Calculated properties

InGaZnO4 quenched into the amorphous state at 270 K ps⁻¹, Zn atom (neighbours O at 1.97, 2.01, 2.06 and 2.08 Å; nearest metal Ga at 2.84 Å; 2.54 Å from the defect) at an O vacancy (charge +2; the missing O was bonded to 2 In and 2 Zn; nearest metals In at 2.4 Å, Zn at 2.4 Å, In at 2.4 Å, Zn at 2.5 Å and Zn at 3.2 Å) | r2SCAN meta-GGA (remark: such values missed their lab check; a learned potential made the glass) | ⁶⁷Zn quadrupole coupling constant (C_Q) -15.0 MHz | asymmetry parameter of the nuclear quadrupole interaction 0.79